Task: estimate the DFT-PBEsol result for TaRb₃Te₄ (I-43m) (+1.2% equibiaxial strain in (001)).
Answer: directionally averaged hole effective mass (harmonic mean) 0.800 m_0, total energy per atom referenced to zero strain 1.005 meV per atom and half-trace of the in-plane stress tensor (compression negative) 0.339 GPa

Q: What does PBEsol+D3(BJ) give for CuC₂N₃ (Cmcm) (+3.6% shear, axes [001] and [100]) (remark: doubtful)?
A: The directionally averaged hole effective mass (harmonic mean) is 0.966 m_0.